Computed values

We ran r2SCAN+rVV10 on H-saturated Ge(110) (one H bonded to each top Ge atom) after 1.5 HCl per nm² have been adsorbed (1.36 nm² slab cell) (remark: a rebuilt layer, which a real surface needn't reach; from a provisional projection) and found that its average ICOHP of the H-Ge bonds for added H coordinated to 1 Ge is -6.10 eV and its mean ICOBI per H–Ge bond, added H with 1 Ge neighbours is 0.95.